Simulation summary

TaAlPt3 in No. 63
functional: DFT-HSE06
formation energy: -1.0 eV/atom

Pb2Hg2SeTe3 in R-3m
functional: MACE-MPA-0 (machine-learned potential)
volume: 31 Å³/atom

SrLaAg2Ga2 in No. 164, uniaxial strain ∥ [11-20]: +1.2%
functional: DFT-HSE06
volume: 26 Å³/atom

CsRbH4N2 in No. 6, +1.5% (001) biaxial strain
functional: DFT-r2SCAN
longest distance from H to its first shell of neighbours: 1.025 Å
strain normal to the (001) plane: -0.933 %